Simulation summary

crystal & symmetry & method & result \\
\hline
Y$_{3}$Ag$_{3}$Al$_{8}$ & Immm & r²SCAN & states at the Fermi level per eV per atom of its element (Y 4d) 0.70; states at the Fermi level per eV per atom of its element (Ag 4d) 0.068; states at the Fermi level per eV per atom of its element (Al 3p) 0.16 \\
Ta2PdS5 & Cmcm & r2SCAN+rVV10 & states at the Fermi level per eV per atom of its element (Pd 4d) 0.063; states at the Fermi level per eV per atom of its element (Ta 5d) 0.091; states at the Fermi level per eV per atom of its element (S 3p) 0.024 \\
Rh3Si7 & Im-3m & r²SCAN & states at the Fermi level per eV per atom of its element (Rh 4d) 0.017; states at the Fermi level per eV per atom of its element (Si 3p) 0.015 \\
HfPtGa2 & Cmcm & r²SCAN & states at the Fermi level per eV per atom of its element (Hf 5d) 0.63; states at the Fermi level per eV per atom of its element (Pt 5d) 0.19; states at the Fermi level per eV per atom of its element (Ga 4s) 0.018; states at the Fermi level per eV per atom of its element (Ga 4p) 0.14 \\
WPd$_{12}$Al$_{3}$ & P4/mmm & r²SCAN & states at the Fermi level per eV per atom of its element (W 5d) 0.97; states at the Fermi level per eV per atom of its element (Pd 4d) 0.39; states at the Fermi level per eV per atom of its element (Al 3p) 0.18 \\
TiCo$_{2}$Zn & P4/mmm & r²SCAN & states at the Fermi level per eV per atom of its element (Ti 3d) 0.21; states at the Fermi level per eV per atom of its element (Co 3d) 0.25; states at the Fermi level per eV per atom of its element (Zn 3d) 0.014 \\
Y$_{3}$PdAu$_{2}$In$_{3}$ & P$\bar{6}$2m & r²SCAN & states at the Fermi level per eV per atom of its element (Y 4d) 0.62; states at the Fermi level per eV per atom of its element (Pd 4d) 0.13; states at the Fermi level per eV per atom of its element (Au 5d) 0.060; states at the Fermi level per eV per atom of its element (In 5s) 0.029; states at the Fermi level per eV per atom of its element (In 5p) 0.38 \\
TaIr$_{2}$ & Cmmm & r²SCAN & states at the Fermi level per eV per atom of its element (Ta 5d) 0.46; states at the Fermi level per eV per atom of its element (Ir 5d) 0.34 \\